Computed values

With DFT-r2SCAN, we obtain for KAuI2 (potassium diiodoaurate(I)) [C2/m] (at the lattice parameters of TlAuI2) an average nearest-neighbor distance ⟨d_NN⟩ of 2.720 Å and an avg. NN distance at the K site (2 neighbors) of 3.193 Å.
Calculations on FrAuSe [Cmcm] (on the lattice of FrAuS) with DFT-r2SCAN yield an average nearest-neighbor distance ⟨d_NN⟩ of 2.812 Å and an avg. NN distance at the Se site (2 neighbors) of 2.448 Å.
Calculations on LiS (dilithium disulfide) [P-1] (at the lattice parameters of LiSe) with DFT-HSE06 yield an average nearest-neighbor distance ⟨d_NN⟩ of 2.328 Å and an avg. NN distance at the S site (7 neighbors) of 2.696 Å.
Calculations on ZrV2Mo3 [Cmmm] (at the lattice parameters of TiV2Mo3) with DFT-PBEsol yield an average nearest-neighbor distance ⟨d_NN⟩ of 2.571 Å and an avg. NN distance at the Zr site (8 neighbors) of 2.697 Å.